Calculated properties

Sr6Sb2AsS (P21/c) by r2SCAN+rVV10 => net magnetization 0.032 T, spin polarization of the density of states at the Fermi level 96 %
MgAl8 (I4/mmm) by r2SCAN => absorption cross section per unit volume of a small sphere in water from 400 to 700 nm 3.1 μm²/μm³, absorption cross section per unit volume of a small sphere in water from 700 to 1350 nm 1.1 μm²/μm³
ordered Ba0.125Sr0.625Ca0.25 (Pbam) by r2SCAN => average Bader volume per Ba atom 48.3 Å^3, average Bader volume per Sr atom 45.3 Å^3, average Bader volume per Ca atom 79.3 Å^3
Ca3Sn2Si4O14 (C2/c) by r2SCAN => electronic band gap at the r2SCAN level without SOC 3.61 eV
Sr2Rh4Sn3Sb (P-4m2) by r2SCAN => width of the photon-energy range with hyperbolic dispersion 0.00 eV, interband ε_2 averaged over 800–2500 nm 40
Sr7Al10 (R-3m) by r2SCAN => width of the photon-energy range with hyperbolic dispersion 0.00 eV, interband ε_2 averaged over 800–2500 nm 34
ScCoSn3 (Cmmm) by r2SCAN => Co quadrupolar coupling constant C_Q (absolute value) 20.8 MHz, highest nuclear quadrupole resonance frequency of cobalt 4.46 MHz
BaRh12P6 (R-3m) by r2SCAN => (ρλ)_max (worst transport axis) 22.9 ×10⁻¹⁶ Ω m²
Cs2WS4 (Pnma) by r2SCAN+rVV10 => bulk modulus 17 GPa
Sr3ZnGa (Cmcm) by r2SCAN+rVV10 => 450 nm reflectance 58 %, 550 nm reflectance 61 %, 633 nm reflectance 64 %, 650 nm reflectance 64 %
V3Co2Rh3 (Pmmm) by r2SCAN => NN V–Rh separation 2.56 angstrom, NN Co–Rh separation 2.58 angstrom, NN V–Co separation 2.60 angstrom
CsAm2Cl8 (C2/m) by r2SCAN+rVV10 => absolute local spin moment on Am including SOC 5.33 μ_B, total m_s (with SOC) 10.67 μB per formula unit
BaGa2GeS6 (P1) by r2SCAN shifted to the HSE06 gap => refractive index extrapolated to infinite wavelength 2.31, ε_∞ 5.33, index of refraction n for 589 nm light 2.41, Δn (long-wavelength limit) 0.050, birefringence (λ = 589 nm) 0.060, Abbe number V_d 18
Ba6Au5Ge (Cmmm) by r2SCAN => L* value 70, a* coordinate in CIELAB color space 11, b* (CIELAB color) 16, C*_ab 20
Y4Ga2Te (I-42d) by r2SCAN => atomic volume 26.3 Å³/atom
ZnTeF6 (R-3) by r2SCAN => electron effective mass in the ab plane 1.2 m_0, electron mass parallel to the c-axis 0.82 m_0